Relaxed structures from a DFT study of Si on Se's site in free-standing monolayer 1T-ZrSe2

They can include metastable forms and reference structures, such as a clean host or a free molecule. Learned potentials proposed many of the starting structures, and made any amorphous part.

A slab (Se71SiZr36, charge -1, net moment 1 μB), relaxed in HSE06:
108
Lattice="22.7534 0 0 -11.3767 19.705 0 0 0 19" pbc="T T F"
Se 20.712 1.114 7.731
Se 11.319 17.418 7.748
Se 2.032 1.244 7.826
Se 18.865 4.449 7.809
Se -7.528 17.529 7.821
Se -1.864 7.699 7.933
Se 17.018 7.686 7.897
Se 15.14 10.914 7.908
Se -3.771 10.962 7.915
Se 9.428 14.041 7.867
Se 13.256 14.141 7.855
Se -5.653 14.225 7.865
Se 5.74 1.144 8.006
Se 17.051 1.109 8.004
Se 0.068 4.429 7.96
Se 15.075 4.403 7.952
Se 13.189 7.66 7.969
Se 11.31 10.893 7.991
Se 0.058 10.965 8.026
Se -1.833 14.253 7.983
Se -3.725 17.549 7.963
Se 9.514 1.118 8.059
Se 13.302 1.089 8.074
Se 7.547 4.373 8.13
Se 11.334 4.37 8.073
Se 9.415 7.637 8.099
Se 1.929 7.662 8.094
Se 3.807 10.941 8.123
Se 7.543 10.908 8.106
Se 5.694 14.235 8.104
Se 1.946 14.258 8.066
Se 0.063 17.538 8.058
Se 3.843 17.539 8.099
Se 7.629 17.594 8.09
Se 3.724 4.351 8.169
Se 5.646 7.635 8.151
Zr 0.075 0.059 9.028
Zr 9.51 16.127 9.244
Zr -1.93 3.356 9.265
Zr -9.463 16.442 9.31
Zr -3.809 6.614 9.433
Zr -7.569 13.155 9.412
Zr -5.665 16.41 9.428
Zr 17.046 3.341 9.454
Zr 15.16 6.577 9.494
Zr 13.285 9.811 9.52
Zr -5.696 9.88 9.459
Zr -1.899 9.865 9.51
Zr 11.45 13.041 9.519
Zr -3.774 13.14 9.482
Zr -7.564 19.682 9.472
Zr 7.582 0.008 9.581
Zr 11.38 0.011 9.64
Zr 19.002 0.162 9.561
Zr 13.25 3.304 9.611
Zr -0.026 6.568 9.584
Zr 11.352 6.56 9.622
Zr 0.008 13.145 9.594
Zr -1.876 16.43 9.557
Zr 5.741 16.454 9.643
Zr 15.177 0.036 9.665
Zr 1.68 3.132 9.725
Zr 5.59 3.264 9.678
Zr 9.439 3.279 9.668
Zr 3.723 6.488 9.724
Zr 7.552 6.534 9.702
Zr 1.885 9.844 9.653
Zr 5.645 9.786 9.709
Zr 9.463 9.822 9.659
Zr 7.525 13.046 9.667
Zr 3.786 13.146 9.662
Zr 1.929 16.435 9.651
Se -9.531 18.567 10.837
Se -7.613 15.338 10.945
Se 11.368 15.382 10.928
Si -0.227 1.901 11
Se 18.963 2.388 11.017
Se -1.981 5.442 10.996
Se 17.058 5.536 11.038
Se -3.82 8.765 11.032
Se -5.702 12.057 11.014
Se 15.216 2.261 11.136
Se 13.3 5.503 11.139
Se -0.068 8.764 11.146
Se 15.183 8.788 11.065
Se 9.533 12.047 11.149
Se -1.929 12.051 11.101
Se 13.314 12.071 11.071
Se -3.822 15.325 11.052
Se 7.748 15.369 11.084
Se -5.717 18.556 11.055
Se 3.731 2.046 11.159
Se 7.567 2.143 11.201
Se 11.392 2.196 11.199
Se 1.762 5.424 11.215
Se 9.486 5.468 11.238
Se 11.412 8.766 11.162
Se 1.877 12.056 11.198
Se -0.004 15.337 11.159
Se 3.845 15.358 11.213
Se -1.9 18.593 11.154
Se 1.93 18.633 11.219
Se 5.824 18.683 11.163
Se 9.908 19.611 11.221
Se 5.647 5.427 11.269
Se 7.585 8.746 11.253
Se 3.748 8.75 11.262
Se 5.691 12.056 11.259

A slab (Se71SiZr36, charge -2), relaxed in HSE06:
108
Lattice="22.7534 0 0 -11.3767 19.705 0 0 0 19" pbc="T T F"
Se 5.69 1.077 7.947
Se 9.48 1.078 7.945
Se 13.273 1.078 7.945
Se 17.063 1.077 7.946
Se 3.771 4.367 7.92
Se 7.583 4.368 7.915
Se 11.377 4.365 7.915
Se 15.171 4.368 7.915
Se 18.983 4.367 7.92
Se -1.881 7.674 7.945
Se 1.881 7.674 7.945
Se 5.676 7.667 7.914
Se 9.477 7.662 7.894
Se 13.276 7.662 7.894
Se 17.077 7.667 7.914
Se -3.777 10.957 7.942
Se 3.777 10.957 7.942
Se 7.573 10.954 7.913
Se 11.377 10.953 7.893
Se 15.18 10.954 7.913
Se -5.673 14.242 7.943
Se 5.673 14.242 7.942
Se 9.472 14.24 7.912
Se 13.282 14.241 7.912
Se -7.567 17.525 7.946
Se 7.567 17.525 7.945
Se 11.377 17.535 7.915
Se 1.93 1.077 7.954
Se 20.824 1.077 7.954
Se 0 4.417 7.957
Se 0 10.953 7.962
Se -1.892 14.235 7.965
Se 1.892 14.235 7.964
Se -3.787 17.514 7.965
Se 0 17.513 7.966
Se 3.787 17.514 7.964
Zr 7.563 6.556 9.449
Zr 11.377 6.563 9.448
Zr 15.191 6.556 9.449
Zr 9.473 9.856 9.449
Zr 13.28 9.856 9.449
Zr 11.377 13.157 9.449
Zr 3.754 0.021 9.535
Zr 7.567 0.014 9.528
Zr 11.377 0.01 9.522
Zr 15.187 0.014 9.528
Zr 18.999 0.023 9.535
Zr 5.61 3.28 9.471
Zr 9.457 3.285 9.481
Zr 13.294 3.284 9.482
Zr 17.141 3.281 9.47
Zr -3.751 6.508 9.473
Zr 0.001 6.528 9.535
Zr 3.752 6.509 9.473
Zr -5.678 9.836 9.477
Zr -1.897 9.831 9.524
Zr 1.897 9.832 9.524
Zr 5.678 9.837 9.477
Zr -3.801 13.131 9.521
Zr 0 13.131 9.526
Zr 3.801 13.132 9.52
Zr -7.596 13.162 9.477
Zr 7.596 13.161 9.476
Zr -5.707 16.433 9.526
Zr -1.903 16.425 9.529
Zr 1.903 16.425 9.528
Zr 5.707 16.433 9.525
Zr -9.516 16.489 9.47
Zr 9.515 16.49 9.47
Zr 0 0.129 9.591
Zr -1.786 3.222 9.596
Zr 1.786 3.222 9.596
Se 5.69 5.476 11.035
Se 9.479 5.488 11.023
Se 13.274 5.488 11.023
Se 17.063 5.476 11.035
Se -3.809 8.753 11.05
Se 3.809 8.753 11.05
Se 7.595 8.753 11.022
Se 11.377 8.759 11.009
Se 15.159 8.752 11.022
Se -5.704 12.033 11.048
Se 5.704 12.034 11.048
Se 9.492 12.038 11.022
Se 13.261 12.038 11.022
Se 7.598 15.314 11.05
Se 11.377 15.325 11.033
Si 0 2.187 11.107
Se 3.835 2.182 11.102
Se 7.588 2.207 11.052
Se 11.377 2.208 11.051
Se 15.166 2.208 11.052
Se 18.919 2.181 11.101
Se -1.908 5.516 11.1
Se 1.909 5.515 11.1
Se 0 8.775 11.085
Se -1.902 12.043 11.081
Se 1.903 12.043 11.081
Se -7.598 15.314 11.051
Se -3.795 15.321 11.082
Se 0 15.326 11.087
Se 3.795 15.321 11.081
Se -9.451 18.58 11.098
Se -5.676 18.603 11.087
Se -1.892 18.615 11.084
Se 1.892 18.615 11.084
Se 5.676 18.603 11.086
Se 9.451 18.58 11.098

A slab (Se71SiZr36, charge +2), relaxed in rev-vdW-DF2:
108
Lattice="22.6628 0 0 -11.3314 19.6266 0 0 0 19" pbc="T T F"
Se 20.79 0.985 7.614
Se 0.099 4.403 7.617
Se 18.583 4.538 7.608
Se 1.883 1.094 7.789
Se 3.98 4.468 7.835
Se 11.342 17.217 7.835
Se 16.947 1.112 7.875
Se -1.932 7.666 7.88
Se 2.004 7.686 7.905
Se 7.566 17.319 7.901
Se 5.722 1.128 7.965
Se 13.19 1.138 8.027
Se 14.991 4.434 8.01
Se 16.877 7.7 8.014
Se -3.833 10.906 8.034
Se 0.006 10.92 7.978
Se -1.904 14.173 8.024
Se 1.898 14.168 8.021
Se -7.558 17.377 7.967
Se -3.775 17.444 8.01
Se 3.766 17.432 7.973
Se -0.007 17.458 8.021
Se 9.455 1.135 8.062
Se 7.593 4.411 8.113
Se 11.308 4.412 8.14
Se 5.74 7.656 8.106
Se 3.832 10.899 8.058
Se 15.054 10.9 8.145
Se -5.698 14.14 8.067
Se 5.697 14.128 8.057
Se 9.461 14.098 8.105
Se 13.197 14.116 8.116
Se 9.451 7.656 8.21
Se 13.163 7.667 8.171
Se 7.591 10.882 8.163
Se 11.317 10.886 8.212
Zr 20.612 3.365 8.701
Zr 2.095 3.397 9.11
Zr 11.325 19.385 9.11
Zr 0.052 6.584 9.289
Zr 7.545 19.561 9.284
Zr 3.776 0 9.424
Zr 16.945 3.329 9.416
Zr 18.81 6.558 9.419
Zr 15.099 0.005 9.524
Zr -1.898 9.819 9.53
Zr 5.746 3.253 9.632
Zr 3.822 6.615 9.615
Zr 1.876 9.848 9.563
Zr -3.775 13.089 9.625
Zr -0.012 13.091 9.59
Zr 3.761 13.094 9.62
Zr -9.388 16.295 9.634
Zr 5.63 16.349 9.559
Zr 9.402 16.28 9.612
Zr -5.651 16.361 9.589
Zr -1.885 16.353 9.609
Zr 1.877 16.363 9.587
Zr -3.775 19.61 9.587
Zr -0.003 19.623 9.619
Zr 9.475 3.268 9.704
Zr 13.221 3.27 9.684
Zr 15.063 6.569 9.687
Zr -5.665 9.813 9.69
Zr 5.676 9.836 9.72
Zr -7.536 13.058 9.711
Zr 7.54 13.063 9.719
Zr 7.568 6.547 9.778
Zr 11.319 6.546 9.796
Zr 9.449 9.809 9.827
Zr 13.21 9.822 9.799
Zr 11.334 13.069 9.78
Se 19.105 2.248 10.79
Se -1.838 5.226 10.792
Se 1.792 5.307 10.919
Se 9.518 18.692 10.916
Se 3.594 2.222 10.96
Se -0.011 8.595 11.041
Se 5.77 18.61 11.035
Se -9.571 18.676 10.96
Se 15.211 2.186 11.119
Se 17.084 5.4 11.099
Se -3.73 8.631 11.124
Se -5.743 18.582 11.117
Se 7.506 2.144 11.231
Se 5.591 5.42 11.23
Se 3.71 8.698 11.215
Se -1.874 11.947 11.166
Se 1.868 11.972 11.181
Se -7.547 15.327 11.235
Se -3.781 15.278 11.191
Se 0.007 15.263 11.18
Se 3.787 15.296 11.179
Se 7.541 15.337 11.212
Se 11.32 15.347 11.231
Se -1.9 18.535 11.188
Se 1.937 18.549 11.161
Se 11.344 2.149 11.257
Si -1.232 2.89 11.325
Se 9.431 5.417 11.344
Se 13.261 5.426 11.303
Se 15.151 8.698 11.306
Se -5.632 12 11.263
Se 5.625 12.018 11.276
Se 13.243 12.022 11.348
Se 7.508 8.725 11.353
Se 11.335 8.72 11.392
Se 9.417 12.033 11.353

A slab (Se71SiZr36, charge +1, net moment 1 μB), relaxed in rev-vdW-DF2:
108
Lattice="22.6628 0 0 -11.3314 19.6266 0 0 0 19" pbc="T T F"
Se 20.793 0.986 7.648
Se 0.099 4.398 7.644
Se 18.587 4.533 7.618
Se 1.881 1.094 7.817
Se 3.975 4.464 7.84
Se 11.342 17.225 7.843
Se 16.952 1.105 7.892
Se -1.925 7.664 7.89
Se 1.996 7.684 7.913
Se 7.564 17.328 7.914
Se 5.72 1.121 7.974
Se 13.193 1.131 8.032
Se 14.995 4.428 8.007
Se 16.883 7.698 8.006
Se -3.826 10.907 8.031
Se 0.008 10.918 7.976
Se -1.902 14.173 8.023
Se 1.898 14.17 8.025
Se -7.554 17.383 7.974
Se -3.774 17.444 8.009
Se 3.769 17.433 7.978
Se -0.005 17.459 8.024
Se 9.456 1.129 8.066
Se 7.593 4.406 8.105
Se 11.308 4.406 8.124
Se 5.734 7.656 8.099
Se 3.828 10.901 8.056
Se 7.587 10.885 8.142
Se 15.058 10.901 8.124
Se -5.693 14.144 8.065
Se 5.693 14.133 8.057
Se 9.457 14.104 8.099
Se 13.201 14.119 8.105
Se 9.449 7.652 8.191
Se 13.165 7.664 8.154
Se 11.318 10.888 8.191
Zr 20.61 3.368 8.734
Zr 2.1 3.4 9.137
Zr 11.326 19.38 9.142
Zr 0.052 6.589 9.312
Zr 7.542 19.559 9.314
Zr 3.778 -0.001 9.444
Zr 16.942 3.328 9.425
Zr 18.808 6.564 9.424
Zr 15.097 0.006 9.539
Zr -1.9 9.822 9.537
Zr 5.752 3.254 9.632
Zr 3.824 6.622 9.617
Zr 1.877 9.852 9.569
Zr -3.774 13.089 9.623
Zr -0.011 13.094 9.592
Zr 3.762 13.093 9.621
Zr -9.386 16.289 9.633
Zr 5.627 16.347 9.57
Zr 9.397 16.275 9.618
Zr -5.648 16.36 9.595
Zr -1.883 16.353 9.612
Zr 1.875 16.362 9.593
Zr -3.772 19.61 9.595
Zr -0.002 19.622 9.625
Zr 9.478 3.269 9.701
Zr 13.218 3.272 9.68
Zr 15.062 6.569 9.677
Zr -5.668 9.816 9.679
Zr 5.679 9.837 9.712
Zr -7.535 13.056 9.701
Zr 7.54 13.061 9.713
Zr 7.57 6.548 9.763
Zr 11.319 6.548 9.779
Zr 9.449 9.809 9.805
Zr 13.209 9.82 9.78
Zr 11.334 13.066 9.764
Se 19.095 2.252 10.816
Se -1.845 5.236 10.815
Se 1.797 5.315 10.937
Se 9.515 18.682 10.94
Se 3.607 2.223 10.978
Se -9.562 18.662 10.981
Se 15.204 2.19 11.134
Se 17.072 5.409 11.1
Se -3.737 8.635 11.133
Se -0.012 8.603 11.054
Se -5.738 18.578 11.128
Se 5.764 18.607 11.056
Se 7.509 2.148 11.241
Se 5.599 5.426 11.227
Se 3.715 8.701 11.224
Se -1.878 11.95 11.169
Se 1.869 11.974 11.186
Se -7.548 15.32 11.241
Se -3.781 15.274 11.195
Se 0.006 15.262 11.193
Se 3.784 15.292 11.187
Se 7.542 15.33 11.225
Se 11.321 15.335 11.228
Se -1.899 18.535 11.196
Se 1.932 18.549 11.171
Se 11.342 2.153 11.259
Se 9.431 5.423 11.332
Se 13.258 5.432 11.294
Se 7.513 8.725 11.34
Se 15.145 8.7 11.294
Se -5.635 11.999 11.258
Se 5.626 12.017 11.272
Se 9.42 12.028 11.341
Se 13.239 12.018 11.333
Si -1.246 2.9 11.355
Se 11.333 8.721 11.382

A slab (Se71SiZr36, net moment 2 μB), relaxed in rev-vdW-DF2:
108
Lattice="22.6628 0 0 -11.3314 19.6266 0 0 0 19" pbc="T T F"
Se 20.757 0.878 7.622
Se 18.505 4.592 7.621
Se 16.87 1.084 7.798
Se 7.557 17.291 7.886
Se 11.371 17.295 7.949
Se 3.729 17.396 7.919
Se 13.128 1.132 7.975
Se 3.962 4.476 7.998
Se 14.95 4.455 7.965
Se -1.833 7.605 8.016
Se 1.951 7.634 8.017
Se 0.001 10.888 8.024
Se 3.82 10.888 8.048
Se 1.871 14.142 8.01
Se 5.686 14.108 8.018
Se -0.049 17.443 8.004
Se 5.677 1.127 8.099
Se 9.41 1.129 8.077
Se 1.896 1.203 8.114
Se 0.047 4.25 8.097
Se 7.6 4.417 8.112
Se 11.286 4.43 8.095
Se 5.781 7.695 8.103
Se 16.923 7.714 8.067
Se -3.81 10.896 8.094
Se 7.611 10.913 8.128
Se 9.481 14.133 8.108
Se -5.694 14.163 8.138
Se -1.921 14.162 8.056
Se -7.563 17.438 8.106
Se -3.804 17.451 8.072
Se 9.482 7.676 8.171
Se 13.198 7.684 8.16
Se 11.353 10.914 8.19
Se 15.094 10.917 8.179
Se 13.224 14.167 8.169
Zr 20.264 3.12 8.772
Zr 11.297 19.419 9.301
Zr 7.413 19.521 9.29
Zr 16.79 3.272 9.42
Zr 3.696 19.594 9.444
Zr 18.842 6.522 9.471
Zr 5.6 16.31 9.516
Zr 13.155 3.275 9.626
Zr 2.282 3.391 9.604
Zr 0.08 6.591 9.597
Zr 3.862 6.621 9.638
Zr -1.882 9.804 9.607
Zr 1.913 9.84 9.611
Zr -0.012 13.075 9.61
Zr 3.76 13.081 9.609
Zr -1.895 16.343 9.64
Zr 1.847 16.337 9.56
Zr 9.376 16.288 9.639
Zr -7.527 19.617 9.645
Zr -0.029 19.608 9.601
Zr 5.834 3.303 9.717
Zr 9.484 3.281 9.709
Zr 15.059 6.572 9.701
Zr 5.688 9.83 9.708
Zr -3.768 13.078 9.681
Zr 7.541 13.052 9.698
Zr -5.644 16.352 9.687
Zr -3.766 19.616 9.659
Zr 7.602 6.59 9.762
Zr 11.327 6.571 9.773
Zr -5.642 9.8 9.753
Zr 9.471 9.836 9.785
Zr 13.226 9.833 9.797
Zr -7.531 13.056 9.767
Zr 11.339 13.089 9.777
Zr -9.395 16.307 9.752
Si -0.328 3.304 10.353
Se 18.92 2.172 10.767
Se -1.812 5.129 10.992
Se 5.668 18.579 11.019
Se 9.411 18.681 10.973
Se 15.132 2.133 11.102
Se 17.061 5.358 11.094
Se 1.912 18.531 11.128
Se -9.591 18.647 11.131
Se 1.99 5.541 11.216
Se -3.725 8.597 11.193
Se 0.01 8.691 11.199
Se -1.864 11.955 11.221
Se 1.885 11.993 11.205
Se 0.015 15.254 11.2
Se 3.768 15.29 11.162
Se 7.501 15.339 11.21
Se -1.877 18.528 11.228
Se 11.353 2.141 11.252
Se 3.814 2.188 11.286
Se 7.585 2.159 11.307
Se 9.467 5.438 11.331
Se 13.249 5.41 11.284
Se 5.692 5.478 11.283
Se 15.14 8.685 11.339
Se 3.769 8.767 11.256
Se 7.545 8.753 11.343
Se -5.631 11.996 11.322
Se 5.637 12.044 11.262
Se 9.416 12.037 11.341
Se -7.543 15.308 11.329
Se -3.759 15.268 11.266
Se 11.282 15.326 11.284
Se -5.681 18.558 11.258
Se 11.339 8.73 11.379
Se 13.23 12.016 11.368

A slab (Se71SiZr36, charge -1, net moment 1 μB), relaxed in rev-vdW-DF2:
108
Lattice="22.6628 0 0 -11.3314 19.6266 0 0 0 19" pbc="T T F"
Se 1.923 1.049 7.903
Se 20.74 1.049 7.903
Se 5.674 1.071 7.925
Se 9.443 1.076 7.935
Se 13.22 1.076 7.935
Se 16.988 1.071 7.924
Se 0 4.404 7.873
Se 3.783 4.353 7.869
Se 7.561 4.366 7.913
Se 11.331 4.355 7.917
Se 15.102 4.366 7.913
Se 18.88 4.353 7.869
Se -1.895 7.644 7.919
Se 1.894 7.644 7.919
Se 5.659 7.634 7.921
Se 9.441 7.645 7.92
Se 13.221 7.645 7.92
Se 17.004 7.634 7.922
Se -3.774 10.91 7.947
Se 0 10.902 7.95
Se 3.774 10.911 7.947
Se 7.551 10.909 7.941
Se 11.331 10.927 7.945
Se 15.112 10.909 7.941
Se 11.331 17.464 7.935
Se -5.663 14.179 7.956
Se -1.888 14.17 7.959
Se 1.887 14.17 7.959
Se 5.663 14.178 7.956
Se 9.447 14.191 7.956
Se 13.216 14.191 7.956
Se -7.548 17.44 7.952
Se -3.777 17.436 7.955
Se 0 17.442 7.956
Se 3.777 17.436 7.955
Se 7.548 17.44 7.952
Zr 3.756 0.01 9.527
Zr 7.546 0.015 9.534
Zr 11.331 0.006 9.534
Zr 15.117 0.015 9.534
Zr 18.906 0.01 9.527
Zr -1.846 3.239 9.482
Zr 1.845 3.239 9.482
Zr 5.606 3.26 9.474
Zr 9.427 3.27 9.497
Zr 13.236 3.27 9.497
Zr 17.057 3.26 9.474
Zr -3.761 6.51 9.485
Zr 0 6.509 9.482
Zr 3.76 6.51 9.485
Zr 7.543 6.522 9.493
Zr 11.331 6.54 9.485
Zr 15.12 6.522 9.493
Zr -1.885 9.798 9.531
Zr 1.885 9.798 9.531
Zr 5.666 9.809 9.517
Zr 9.438 9.813 9.514
Zr 13.225 9.813 9.514
Zr 16.997 9.809 9.517
Zr -7.566 13.114 9.528
Zr -3.783 13.078 9.542
Zr 0 13.084 9.54
Zr 3.782 13.078 9.543
Zr 7.566 13.114 9.528
Zr 11.331 13.096 9.541
Zr -9.467 16.415 9.537
Zr -5.673 16.366 9.548
Zr -1.895 16.359 9.537
Zr 1.894 16.359 9.537
Zr 5.673 16.366 9.548
Zr 9.467 16.415 9.537
Zr 0 0.109 9.556
Si 0 2.205 11.073
Se 3.792 2.191 11.094
Se 7.55 2.194 11.082
Se 11.331 2.197 11.088
Se 15.112 2.194 11.082
Se 18.87 2.191 11.094
Se -1.871 5.429 11.083
Se 1.87 5.429 11.083
Se 5.658 5.446 11.072
Se 17.004 5.446 11.073
Se 9.441 5.456 11.077
Se 13.221 5.456 11.078
Se -3.778 8.693 11.091
Se 0 8.707 11.096
Se 3.778 8.692 11.091
Se 7.556 8.717 11.09
Se 11.331 8.712 11.087
Se 15.107 8.717 11.09
Se -5.669 11.982 11.109
Se -1.891 11.984 11.117
Se 1.891 11.983 11.117
Se 5.669 11.982 11.109
Se 9.443 11.993 11.11
Se 13.22 11.993 11.11
Se -7.558 15.263 11.118
Se -3.775 15.263 11.123
Se 0 15.26 11.119
Se 3.774 15.263 11.123
Se 7.557 15.263 11.118
Se 11.331 15.288 11.122
Se -5.662 18.542 11.117
Se -1.886 18.54 11.114
Se 1.886 18.54 11.114
Se 5.661 18.542 11.117
Se -9.432 18.556 11.131
Se 9.432 18.556 11.131

A slab (Se71SiZr36, charge -2), relaxed in rev-vdW-DF2:
108
Lattice="22.6628 0 0 -11.3314 19.6266 0 0 0 19" pbc="T T F"
Se 1.918 1.072 7.942
Se 5.663 1.069 7.935
Se 9.439 1.068 7.928
Se 13.221 1.068 7.927
Se 16.999 1.069 7.933
Se 20.745 1.073 7.941
Se 3.755 4.348 7.894
Se 7.546 4.348 7.894
Se 11.331 4.344 7.889
Se 15.117 4.348 7.894
Se 18.909 4.348 7.894
Se 0.001 4.395 7.941
Se -1.869 7.641 7.933
Se 1.869 7.641 7.934
Se 5.649 7.632 7.894
Se 9.435 7.629 7.869
Se 13.227 7.628 7.869
Se 17.013 7.632 7.894
Se -3.757 10.913 7.928
Se 3.757 10.913 7.927
Se 7.54 10.912 7.89
Se 11.331 10.912 7.869
Se 15.123 10.913 7.89
Se -5.648 14.188 7.929
Se 5.648 14.188 7.928
Se 9.436 14.188 7.895
Se 13.227 14.189 7.896
Se -7.537 17.458 7.936
Se 7.537 17.458 7.934
Se 11.332 17.472 7.895
Se 0 10.907 7.95
Se -1.886 14.177 7.952
Se 1.885 14.176 7.951
Se -3.775 17.444 7.952
Se 0 17.442 7.951
Se 3.774 17.444 7.95
Zr 11.332 6.534 9.441
Zr 15.13 6.531 9.45
Zr 9.437 9.815 9.442
Zr 13.226 9.817 9.442
Zr 3.739 0.019 9.546
Zr 7.536 0.011 9.537
Zr 11.332 0.012 9.529
Zr 15.127 0.012 9.535
Zr 18.922 0.022 9.545
Zr 5.589 3.264 9.476
Zr 9.416 3.27 9.476
Zr 13.241 3.27 9.476
Zr 17.068 3.267 9.474
Zr -3.735 6.479 9.475
Zr 0.002 6.503 9.544
Zr 3.738 6.481 9.477
Zr 7.535 6.529 9.451
Zr -5.653 9.792 9.476
Zr -1.891 9.792 9.535
Zr 1.89 9.792 9.535
Zr 5.653 9.793 9.476
Zr -7.565 13.105 9.478
Zr -3.787 13.079 9.53
Zr 0 13.077 9.533
Zr 3.787 13.079 9.529
Zr 7.565 13.105 9.476
Zr 11.33 13.107 9.451
Zr -9.478 16.419 9.477
Zr -5.686 16.365 9.537
Zr -1.895 16.359 9.534
Zr 1.895 16.359 9.533
Zr 5.685 16.365 9.535
Zr 9.475 16.422 9.476
Zr 0.001 0.101 9.595
Zr -1.801 3.221 9.593
Zr 1.8 3.222 9.593
Se 9.444 5.465 11.04
Se 13.218 5.465 11.04
Se 7.566 8.717 11.041
Se 11.331 8.723 11.022
Se 15.097 8.717 11.04
Se 9.453 11.986 11.041
Se 13.209 11.985 11.041
Si 0 2.181 11.118
Se 3.815 2.175 11.131
Se 7.559 2.202 11.076
Se 11.332 2.203 11.07
Se 15.104 2.202 11.074
Se 18.848 2.175 11.129
Se -1.903 5.488 11.129
Se 1.903 5.487 11.13
Se 5.667 5.453 11.059
Se 16.995 5.453 11.058
Se -3.797 8.716 11.075
Se 0 8.736 11.117
Se 3.798 8.716 11.075
Se -5.685 11.982 11.072
Se -1.894 11.994 11.11
Se 1.894 11.995 11.11
Se 5.685 11.983 11.071
Se -7.571 15.25 11.077
Se -3.779 15.259 11.111
Se 0 15.265 11.113
Se 3.779 15.26 11.11
Se 7.57 15.251 11.075
Se 11.331 15.262 11.06
Se -9.42 18.507 11.131
Se -5.654 18.529 11.118
Se -1.885 18.541 11.111
Se 1.885 18.541 11.11
Se 5.653 18.529 11.116
Se 9.419 18.506 11.13
